strontium copper oxide SrCu2O3 in Cmmm
functional: r2SCAN
calculated smallest valence-to-conduction band separation at the same k-point: 1.22 eV